| compound | space group | system | method | remark | result |
|---|---|---|---|---|---|
| silicon carbide (SiC) | #186 | recoiling C atom, 4H polytype, PKA on one of the inequivalent sites with 4 Si nearest neighbors, 192-atom supercell at 0 K, recoil along [0.01 0.04 -0.05 1], 69° from the direction to a bonded neighbor, impact parameter 0.1 Å with the Si atom 3.1 Å ahead | r2SCAN molecular dynamics | - | maximum kinetic energy of any atom other than the PKA at a recoil energy of 11.9 eV 1.3 eV; maximum kinetic energy of any atom other than the PKA at a recoil energy of 14.3 eV 2.0 eV; maximum kinetic energy of any atom other than the PKA at a recoil energy of 17.2 eV 2.5 eV; maximum kinetic energy of any atom other than the PKA at a recoil energy of 20.6 eV 4.3 eV; maximum kinetic energy of any atom other than the PKA at a recoil energy of 24.8 eV 7.1 eV; maximum kinetic energy of any atom other than the PKA at a recoil energy of 29.7 eV 10.4 eV |
| boron nitride (BN) | - | recoiling B atom, h-BN structure, bonded to 3 N, 192-atom cell, 0 K, r2SCAN+rVV10 lattice parameters, PKA direction [-0.46 -0.54 1 -0.4] in four-index notation, 46° off-bond, 1.0 Å impact parameter on the N atom 1.0 Å ahead | r2SCAN molecular dynamics | - | maximum kinetic energy of any atom other than the PKA at a recoil energy of 11.9 eV 1.3 eV; maximum kinetic energy of any atom other than the PKA at a recoil energy of 14.3 eV 1.4 eV; maximum kinetic energy of any atom other than the PKA at a recoil energy of 17.2 eV 2.2 eV; maximum kinetic energy of any atom other than the PKA at a recoil energy of 20.6 eV 1.6 eV; maximum kinetic energy of any atom other than the PKA at a recoil energy of 22.6 eV 1.7 eV; maximum kinetic energy of any atom other than the PKA at a recoil energy of 24.8 eV 1.3 eV |
| antimony telluride (Sb2Te3) | - | recoiling Te atom, tetradymite structure, site with 6 Sb neighbours, 140 atoms, T = 0 K, r2SCAN+rVV10 lattice, knock-on along [0.61 -1 0.39 -0.08] at 37° to the closest bond direction, path passing 1.6 Å from the Te atom 4.0 Å ahead | r2SCAN molecular dynamics | - | maximum kinetic energy of any atom other than the PKA at a recoil energy of 6.91 eV 1.2 eV; maximum kinetic energy of any atom other than the PKA at a recoil energy of 9.95 eV 1.8 eV; maximum kinetic energy of any atom other than the PKA at a recoil energy of 11.9 eV 2.1 eV; maximum kinetic energy of any atom other than the PKA at a recoil energy of 14.3 eV 2.4 eV; maximum kinetic energy of any atom other than the PKA at a recoil energy of 17.2 eV 2.8 eV; maximum kinetic energy of any atom other than the PKA at a recoil energy of 18.8 eV 3.1 eV |
| gallium nitride (GaN) | #186 | recoiling N atom, wurtzite (B4), 4-fold coordinated by Ga, 192-atom box at 0 K, initial momentum tilted about 3° from [000-1] and 3° from the bond vector toward a neighbor, with the Ga atom 1.9 Å ahead lying 0.1 Å off the recoil axis | r2SCAN molecular dynamics | the pseudopotentials are a few % off in the closest collision | maximum kinetic energy of any atom other than the PKA at a recoil energy of 67.5 eV 32.1 eV; maximum kinetic energy of any atom other than the PKA at a recoil energy of 74 eV 35.5 eV |
| AlSb | F-43m | recoiling Al atom, bonded to 4 Sb, 144-atom cell at 0 K, kicked along [0.34 0.92 -1], 49° from pointing at a bonded neighbour, on a line that passes 1.1 Å from the Al atom 4.2 Å ahead | r2SCAN molecular dynamics | - | maximum kinetic energy of any atom other than the PKA at a recoil energy of 6.91 eV 0.4 eV; maximum kinetic energy of any atom other than the PKA at a recoil energy of 7.57 eV 0.3 eV; maximum kinetic energy of any atom other than the PKA at a recoil energy of 8.29 eV 0.4 eV |
| ordered In0.5Ga0.5As | - | recoiling In atom, [-0.52 -0.3 1] kick in CuAu-ordered zinc blende, 144-atom cell, T = 0 K, struck atom bonded to 4 As, 24° from the nearest bond, line passing 1.1 Å from the As atom 2.4 Å ahead | r2SCAN molecular dynamics | - | maximum kinetic energy of any atom other than the PKA at a recoil energy of 17.2 eV 8.1 eV |
| IGZO (InGaZnO4) | - | recoiling O atom, layered, Ga/Zn-ordered structure, axes b < a < c, bonded to 3 In and 1 Zn, 182-atom cell at 0 K, kicked along [0.04 1 0.49], 31° from pointing at a bonded neighbour, on a line that passes 1.1 Å from the O atom 2.6 Å ahead | r2SCAN molecular dynamics | may be off, as a trajectory didn't conserve energy well | maximum kinetic energy of any atom other than the PKA at a recoil energy of 18.8 eV 2.4 eV; maximum kinetic energy of any atom other than the PKA at a recoil energy of 20.6 eV 2.6 eV |